Calculated properties

Formula  Symmetry  Method  Result
CuTaTiV  Ama2  r2SCAN+D3(BJ)  density of states within about 0.4 eV of the Fermi level 0.971 states/eV per atom; energy of mixing from Ti2VCu and Ta2VCu in the P42/mmc structure -17.39 meV/atom
CGeSn  F222  WC  density of states within about 0.4 eV of the Fermi level 0.363 states/eV per atom